Computed values

| Compound | Symmetry | System | experimental value | Theory | Remark | E_vac − E_CBM [eV] |
|---|---|---|---|---|---|---|
| zinc-blende AlAs | F-43m | (110) surface, 4.0 Å film | AlAs (zincblende, F-43m): electron affinity = 3.5 eV (298 K) | DFT-PBEsol | - | 3.81 |
| MgZnO2 | R-3m | (11-20) face, slab thickness = 4.6 Å | - | DFT-PBE | - | 4.15 |
| Ca2VN3 | C2/c | (001) surface, 17.2 Å film | - | DFT-PBE | - | 2.95 |
| karrooite (MgTi2O5) | Cmcm | (001) surface, 15.0 Å film | - | DFT-PBEsol | - | 3.86 |
| In3AlGa2Se6 | - | sheet | - | PBE+rVV10L | doubtful | 4.11 |
| GeSb2Se2Te2 | - | two-dimensional crystal | - | DFT-HSE06 | doubtful | 5.57 |
| beta-GaSe | P63/mmc | two-dimensional crystal, 2-layer | GaSe (phase not stated): electron affinity = 3.35 eV | r²SCAN+D3(BJ) | - | 3.63 |
| YAlO3 | - | (11-20) film, about 8 Å thick (on the ordered crystal's own axes), with S for the outermost O | - | DFT-PBEsol | - | 4.36 |
| rhombohedral GeSb2Te4 | - | two-dimensional crystal, 2-layer | - | PBE+D2 | - | 4.16 |
| orthorhombic BaH2 | - | (100) face, slab thickness = 6.6 Å | - | DFT-PBEsol | - | 2.06 |
| InAlAsSb | P2221 | (110) surface, 8.8 Å film | - | DFT-PBE | - | 3.84 |
| BN | Fmm2 | sheet, 1 layer | BN (cubic, F-43m): electron affinity = -0.3 eV | DFT (LDA) | - | 1.55 |
| Mg2SSe | R3m | (11-20) face, slab thickness = 6.1 Å | - | DFT-r2SCAN | - | 2.77 |
| Li3Sb | P63/mmc | (11-20) face, slab thickness = 4.6 Å | Li3Sb (hexagonal, P63/mmc): electron affinity = 2.9 eV (n-type) | PBE+D3 | - | 2.57 |
| YNaOS | P3m1 | (11-20) surface, 8.5 Å film | - | DFT-PBE | - | 2.01 |
| MgZn3O4 | Cm | (010) face, slab thickness = 8.1 Å | - | HSE06@PBE | - | 3.85 |
| B1 PbS | - | (001) face, slab thickness = 11.8 Å | PbS (Fm-3m): electron affinity = 4.6 eV (300 K) | DFT-HSE06 | - | 3.00 |
| CsLuS2 | R-3m | (11-20) face, slab thickness = 5.9 Å | - | DFT-PBEsol | - | 2.14 |
| Bi2Sb2S3Te3 | - | two-dimensional crystal | - | DFT-PBEsol | - | 4.78 |
| InGaAlAs3 | P3m1 | (11-20) surface, 4.1 Å film | - | DFT-PBE | - | 3.47 |
| anatase HfO2 | I41/amd | (001) surface, 7.8 Å film | HfO2 (phase not stated): electron affinity = 2.5 eV | DFT-PBEsol | - | 2.27 |
| ZrTiO4 | I-4m2 | (100) face, slab thickness = 5.9 Å | - | HSEsol | - | 3.67 |
| alpha-SnS | - | two-dimensional crystal, 5-layer | SnS (Pnma): electron affinity = 3.65 eV (single crystal, 300 K, XPS and IPES) | DFT-r2SCAN | - | 3.43 |
| rocksalt AgCl | Fm-3m | (001) face, slab thickness = 16.3 Å | AgCl (Fm-3m): electron affinity = 3 eV | r²SCAN+rVV10 | - | 4.23 |